Calculated properties

isolated slab with 6 metal-atom layers built from bulk P21/c Hf0.5Zr0.5O2 in the (-111) orientation, Hf and Zr in alternate planes, 2×1 cell, bare, doped with 2 La for Hf and 1 O vacancy per 88 Å² cell, dopants in the second cation layer by one-shot HSE06 on r2SCAN+rVV10 orbitals and geometries (remark: not checked against measurements) → energy of solution of lanthanum from hexagonal La2O3, forming monoclinic HfO2 0.901 eV per La
unsupported (101) nanosheet comprising 6 cationic layers of t-HfO2 (P42/nmc), indexed on a 3.6 × 3.6 × 5.2 Å cell, with 2 H2O taken up on each face, doped with 1 La for Hf and 1 interstitial H per 45 Å² cell, dopants in the second cation layer at the face with the lower vacuum level before doping by r2SCAN+rVV10 (remark: not checked against measurements; the doped film is only metastable) → energy to dissolve hexagonal La2O3 along with H2O in the host and precipitate monoclinic HfO2 -0.190 eV per La